First-principles data

Compound; Space group; Functional; Result
Zn2Mn3O8; C2/m; r2SCAN+U; "me* at 13° from the ab-plane normal 0.78 m₀; electron effective mass along the b axis 1.7 m₀; me* at 13° from a 2.1 m₀"
NaYGeO4; Pnma; r²SCAN; "me*[100] 0.44 m₀; electron effective mass along [001] 0.47 m₀; electron effective mass along the b axis 0.48 m₀"
strontium chromium nitride Sr3CrN4; Pbca, orthorhombic; r²SCAN; "me*[100] 1.0 m₀; electron effective mass along [001] 1.6 m₀; electron effective mass along the b axis 3.9 m₀"
cadmium plutonium oxide CdPuO4; Cmmm, orthorhombic; r²SCAN; electron effective mass along [001] 1.2 m₀
Na3O(NO2); I4cm; r²SCAN; "ab-plane effective electron mass 12 m₀; electron effective mass along [001] 15 m₀"
CeCd2MnO6; P21/c; r2SCAN+U; "electron effective mass along the b axis 7.9 m₀; me*[100] 10 m₀; conduction-band effective mass normal to the (001) plane 29 m₀"
Ca5PbSe6; C2/m; r2SCAN+rVV10; "effective electron mass m*e (∥ [101]) 0.40 m₀; electron effective mass along the b axis 0.42 m₀; effective electron mass m*e (∥ [10−1]) 0.53 m₀"
potassium indium bromide KInBr3; P-3, trigonal; r2SCAN+rVV10; "ab-plane effective electron mass 1.3 m₀; electron effective mass along [001] 0.56 m₀"
TlV3O12Se2; P6_3, hexagonal; r2SCAN+rVV10; "ab-plane effective electron mass 9.3 m₀; electron effective mass along [001] 22 m₀"
potassium sodium neptunium oxide KNaNpO3; P2_1/m, monoclinic; r²SCAN; "electron effective mass along the b axis 3.1 m₀; conduction-band effective mass at 14° from the c axis 32 m₀"
α-zirconium nitride bromide; -; r2SCAN+rVV10; "electron effective mass along the b axis 0.34 m₀; me*[100] 0.37 m₀"
KPb2CeBr8; P2/m; r2SCAN+U; "effective electron mass m*e (∥ [101]) 11 m₀; electron effective mass at 3° from [10−1] 42 m₀"